{"formula": "LiMgGa2Br5", "sg": "Cmc21", "xc": "HSE06", "calculated direct band gap [eV]": 3.32, "calculated fundamental gap including spin–orbit effects [eV]": 2.86}
{"formula": "RaHf(AsO4)2", "sg": "C2/m", "xc": "HSE06", "calculated direct band gap [eV]": 6.07, "calculated fundamental gap including spin–orbit effects [eV]": 6.04, "calculated smallest same-k valence-to-conduction gap with SOC [eV]": 6.07}
{"formula": "C14H21NO", "sg": "P2_1", "xc": "HSE06", "calculated direct band gap [eV]": 3.82, "calculated fundamental gap including spin–orbit effects [eV]": 3.82}
{"formula": "InAl4Sb5", "sg": "Imm2", "xc": "GW (G₀W₀@r²SCAN)", "calculated direct band gap [eV]": 1.88, "quasiparticle renormalization factor Z at the VBM": 0.78, "CBM quasiparticle weight Z": 0.79, "calculated fundamental gap including spin–orbit effects [eV]": 1.65, "calculated smallest same-k valence-to-conduction gap with SOC [eV]": 1.79}
{"formula": "La3ScSe6", "sg": "Cmc2_1", "xc": "HSE06", "calculated direct band gap [eV]": 2.75, "calculated fundamental gap including spin–orbit effects [eV]": 2.70}
{"formula": "Ba3Rh(CN)3", "sg": "P63/m", "xc": "HSE06", "calculated direct band gap [eV]": 1.54, "calculated fundamental gap including spin–orbit effects [eV]": 0.96}
{"formula": "BaEr2Si3O10", "sg": "P2_1/m", "xc": "HSE06", "remark": "4f levels left out", "calculated direct band gap [eV]": 6.64}
{"formula": "C15H9BrClN2O3Re", "sg": "P-1", "xc": "HSE06", "calculated direct band gap [eV]": 2.67, "calculated fundamental gap including spin–orbit effects [eV]": 2.52, "calculated smallest same-k valence-to-conduction gap with SOC [eV]": 2.56}
{"formula": "Li3MnO4", "sg": "Pmn2_1", "xc": "HSE06", "calculated direct band gap [eV]": 3.53}
{"formula": "C14H13N4O6V", "sg": "P-1", "xc": "r²SCAN+rVV10", "calculated direct band gap [eV]": 1.61}
{"formula": "Tl6OSe2", "sg": "C2/m", "xc": "HSE06", "calculated direct band gap [eV]": 0.64, "calculated fundamental gap including spin–orbit effects [eV]": 0.00}
{"formula": "skutterudite Sn3Ir2Se3", "sg": "R-3", "xc": "GW (G₀W₀@r²SCAN)", "calculated direct band gap [eV]": 1.13, "quasiparticle renormalization factor Z at the VBM": 0.77, "CBM quasiparticle weight Z": 0.76, "calculated fundamental gap including spin–orbit effects [eV]": 1.15, "calculated smallest same-k valence-to-conduction gap with SOC [eV]": 1.15}
{"formula": "K2Au2UTe4", "sg": "C2/m", "xc": "HSE06", "calculated direct band gap [eV]": 1.00}
{"formula": "PmHTe", "sg": "P-6m2", "xc": "r2SCAN", "remark": "4f levels left out", "calculated direct band gap [eV]": 1.97, "calculated fundamental gap including spin–orbit effects [eV]": 1.80, "calculated smallest same-k valence-to-conduction gap with SOC [eV]": 1.80}
{"formula": "RbNp(PO4)2", "sg": "C2/m", "xc": "HSE06", "calculated direct band gap [eV]": 3.04}
{"formula": "MnGeO4", "sg": "I4_1md", "xc": "HSE06", "calculated direct band gap [eV]": 2.72}